ZnSn (Pm-3m) was studied in rVV10, where its density of states within about 0.2 eV of the Fermi level equals 0.459 states/eV per atom and its mean Fermi velocity equals 13.38 10⁵ m/s.
Within DFT-HSE06, Sc4Zr2In2ON (I4/mmm) is found to have a density of states within about 0.2 eV of the Fermi level of 0.565 states/eV per atom.
Within DFT-PBEsol, HfZrIn (P4/nmm) (-2.4% biaxial strain in the (110) plane) is found to have a density of states within about 0.2 eV of the Fermi level of 0.874 states/eV per atom, an energy relative to the unstrained cell of 20.10 meV/atom and a mean in-plane stress, positive in tension of -6.367 GPa.
Within DFT-r2SCAN, Ti2NbAl2 (Amm2) is found to have a density of states within about 0.2 eV of the Fermi level of 0.802 states/eV per atom, a Drude plasma energy (mean over directions) of 3.108 eV and a resistivity times mean free path, ρλ (mean over directions) of 15.19 10⁻¹⁶ Ω m².
Within AM05, HfZrN2 (P-3m1) is found to have a density of states within about 0.2 eV of the Fermi level of 0.273 states/eV per atom.
Within DFT (LDA), NiAlP (F-43m) is found to have a density of states within about 0.2 eV of the Fermi level of 0.179 states/eV per atom, a mean Fermi velocity of 4.863 10⁵ m/s, a shear modulus (Hill average) of 52.42 GPa, a Young's modulus (Hill average) of 141.7 GPa, an elastic constant C11 of 197.2 GPa and an elastic constant C12 of 140.3 GPa.
Hf3S4Te2 (C2/m) (+2% biaxial strain in the (100) plane) was studied in r2SCAN+D3(BJ), where its density of states within about 0.2 eV of the Fermi level equals 0.061 states/eV per atom, its energy relative to the unstrained cell equals 3.747 meV/atom and its mean in-plane stress, positive in tension equals 1.138 GPa.
Within HSE03, HfWCu4 (F-43m) is found to have a density of states within about 0.2 eV of the Fermi level of 0.543 states/eV per atom, a spin polarisation near the Fermi level of -24.30 % and a largest spin moment on one atom of 1.847 μB.
h-ScRuSi was studied in DFT-PBEsol, where its density of states within about 0.2 eV of the Fermi level equals 0.270 states/eV per atom.
Within r2SCAN+D3(BJ), HfRh2Cu (Fm-3m) is found to have a density of states within about 0.2 eV of the Fermi level of 0.774 states/eV per atom and a mean Fermi velocity of 3.213 10⁵ m/s.
ScLaInSn (F-43m) was studied in LAK, where its density of states within about 0.2 eV of the Fermi level equals 0.924 states/eV per atom and its mean Fermi velocity equals 3.453 10⁵ m/s.
V3B4 (Immm) (-1% [100] uniaxial strain) was studied in SOGGA11, where its density of states within about 0.2 eV of the Fermi level equals 0.471 states/eV per atom, its energy relative to the unstrained cell equals 1.606 meV/atom and its uniaxial stress, positive in tension equals -5.398 GPa.
MoV2C2 (R-3m) was studied in optB88-vdW, where its density of states within about 0.2 eV of the Fermi level equals 0.764 states/eV per atom.
Within WC+SOC, WZnAl2 (I-4m2) (+1% biaxial strain in the (001) plane) is found to have a density of states within about 0.2 eV of the Fermi level of 0.135 states/eV per atom.
Within MVS, Cr3B4 (Immm) is found to have a density of states within about 0.2 eV of the Fermi level of 0.669 states/eV per atom.
Within DFT-r2SCAN, CaLaNiCu (Amm2) is found to have a density of states within about 0.2 eV of the Fermi level of 0.731 states/eV per atom and a mean Fermi velocity of 3.507 10⁵ m/s.
WTaMoRu (P4mm) was studied in TPSS, where its density of states within about 0.2 eV of the Fermi level equals 0.667 states/eV per atom and its mean Fermi velocity equals 3.648 10⁵ m/s.
MgAg3B (P6_3/mmc) (fixed MgRh3B cell) was studied in DFT-PBEsol, where its density of states within about 0.2 eV of the Fermi level equals 0.197 states/eV per atom.
Within v2-sregTM, Al3Au2Zn (P4/mmm) is found to have a density of states within about 0.2 eV of the Fermi level of 0.273 states/eV per atom.
LaNiIn2Si (Imm2) was studied in DFT-PBEsol, where its density of states within about 0.2 eV of the Fermi level equals 0.283 states/eV per atom.
CaNiRuSi2 (I-4m2) was studied in rSCAN, where its density of states within about 0.2 eV of the Fermi level equals 0.345 states/eV per atom.
Within DFT (LDA), NbSi3CGe3 (Pmm2) is found to have a density of states within about 0.2 eV of the Fermi level of 0.478 states/eV per atom.
Within SG4, Ga4N2PAs (Pm) is found to have a density of states within about 0.2 eV of the Fermi level of 0.112 states/eV per atom.
MgRh2NiC (P4/mmm) was studied in OFR2, where its density of states within about 0.2 eV of the Fermi level equals 0.282 states/eV per atom.
Within DFT-HSE06, Pt5InAs (P4/mmm) is found to have a density of states within about 0.2 eV of the Fermi level of 0.102 states/eV per atom.
Mn2FeB2 (Cmmm) was studied in DFT-r2SCAN, where its density of states within about 0.2 eV of the Fermi level equals 0.402 states/eV per atom, its spin polarisation near the Fermi level equals -0.03 % and its largest spin moment on one atom equals 2.628 μB.
Within r2SCAN+SOC, ZrPt8 (I4/mmm) (fixed WPt8 cell) is found to have a density of states within about 0.2 eV of the Fermi level of 0.847 states/eV per atom.
TaMoPt2 (Cmmm) was studied in DFT-r2SCAN, where its density of states within about 0.2 eV of the Fermi level equals 0.663 states/eV per atom, its mean Fermi velocity equals 4.053 10⁵ m/s, its Drude plasma energy (mean over directions) equals 5.194 eV and its resistivity times mean free path, ρλ (mean over directions) equals 10.39 10⁻¹⁶ Ω m².
Ti3Ru4Al (Pmmm) was studied in WC, where its density of states within about 0.2 eV of the Fermi level equals 0.371 states/eV per atom.
HfTi2Te6 (P-31m) (-3% biaxial strain in the (0001) plane) was studied in MS-B86bl, where its density of states within about 0.2 eV of the Fermi level equals 0.434 states/eV per atom.
RbKCaO2 (I4mm) was studied in PBEsol+U, where its density of states within about 0.2 eV of the Fermi level equals 0.985 states/eV per atom.
TaNb2Ti2N5 (P3m1) (fixed TaNb2V2N5 cell) was studied in optB88-vdW, where its density of states within about 0.2 eV of the Fermi level equals 0.489 states/eV per atom.